Within r2SCAN, RbSe8Ti5 (C2/m) is found to have a length of lattice vector a of 19.01 angstrom, a unit-cell edge length b of 3.634 angstrom and a cell length c of 9.182 angstrom.
Co2Fe13Pt (P4/mmm) was studied in EAM (force field), where its arithmetic mean of the Voigt and Reuss shear moduli equals 81.76 GPa, its Young's modulus E in the Hill approximation equals 214.7 GPa, its single-crystal elastic constant C11 equals 249.2 GPa, its single-crystal elastic constant C12 equals 163.9 GPa, its single-crystal elastic constant C13 equals 162.2 GPa and its single-crystal elastic constant C33 equals 245.4 GPa.